compound  symmetry  theory  remark  total magnetic moment per atom [Bohr magnetons per atom]
tetragonal LiNdS2  #141  r²SCAN+rVV10  4f moments left out  0.0
La3Mg4Si4  Immm  r2SCAN  -  0.0
orthorhombic Ba2VS4  #62  r²SCAN+rVV10  -  0.1
orthorhombic Ba2CaAs2  #63  r²SCAN+rVV10  -  0.0
cementite-type Cr3C  -  PBEsol  -  0.0
tetragonal YFe4P2  #136  r2SCAN  -  1.5
monoclinic Ba4Mo3O10  #4  HSE06  -  0.0
tetragonal Rb3Ge4  #81  r2SCAN  -  0.0